- TaNb2Ru3 in P4/mmm, No. 123, (100) plane strained biaxially by -2.4%: SevenNet-0 (machine-learned potential) E_strained − E_unstrained 0.860 meV atom⁻¹, mean in-plane normal stress in the tension-positive convention -0.303 GPa
- beta-silicon nitride, (10-10) plane strained biaxially by -0.5%: PET-MAD-S 1.6 (machine-learned potential) E_strained − E_unstrained 0.750 meV atom⁻¹, mean in-plane normal stress in the tension-positive convention -2.348 GPa
- VNbO4 in Cmmm, No. 65, (100) plane strained biaxially by +0.5%: PET-OMat-S (machine-learned potential) E_strained − E_unstrained 0.910 meV atom⁻¹, mean in-plane normal stress in the tension-positive convention 2.388 GPa
- In3Ga2As5 in Cm, -3% biaxial strain in the (100) plane, other dimensions held: LDA E_strained − E_unstrained 23.35 meV atom⁻¹, mean in-plane normal stress in the tension-positive convention -5.220 GPa
- cubic potassium niobate, (110) plane strained biaxially by -0.75%: PBEsol E_strained − E_unstrained 1.583 meV atom⁻¹, mean in-plane normal stress in the tension-positive convention -2.902 GPa
- BaZrO3 in I4/mcm, -1% uniaxial strain along [001]: rigid-ion Morse (force field) (remark: doubtful) E_strained − E_unstrained 1.663 meV atom⁻¹, σ_uniaxial (tensile > 0) -3.673 GPa
- stannite Cu2CdSnSe4 in I-42m, -0.5% biaxial strain in the (001) plane: PBEsol E_strained − E_unstrained 0.326 meV atom⁻¹
- NiPt in R-3m, No. 166, under biaxial strain of +2% in the (0001) plane, other dimensions fixed: PBE (remark: doubtful) E_strained − E_unstrained 16.19 meV atom⁻¹
- hcp iridium, under biaxial strain of -3% in the (0001) plane, other dimensions fixed: SevenNet-0 (machine-learned potential) E_strained − E_unstrained 63.02 meV atom⁻¹, mean in-plane normal stress in the tension-positive convention -25.58 GPa
- WTe2, sheet, -0.8% uniaxial strain in its plane, at right angles to a shortest lattice vector: PBEsol E_strained − E_unstrained 0.773 meV atom⁻¹, uniaxial stress as force per unit width (positive for tension) -0.795 N/m
- ordered Cs0.5Na0.5F in R-3m, No. 166, (0001) plane strained biaxially by +1.5%: revPBE E_strained − E_unstrained 1.228 meV atom⁻¹, mean in-plane normal stress in the tension-positive convention 0.626 GPa
- rock-salt CsBr in Fm-3m, -4.5% biaxial strain in the (001) plane, other dimensions held: PBEsol+D3(BJ) E_strained − E_unstrained 32.12 meV atom⁻¹, mean in-plane normal stress in the tension-positive convention -3.051 GPa